DFT results

Ta₃NbN₄ [C2/m, no. 12] by DFT (r2SCAN) -> density 13.48 g/cm³, mean distance to the nearest neighbour 2.206 Å, lattice constant a 10.24 Å, lattice constant b 5.914 Å, lattice constant c 7.607 Å, β of the conventional cell 132.3 °
ZrS₂ [Fm3̄m, no. 225] by r²SCAN+rVV10 -> volume 20.2 Å³/atom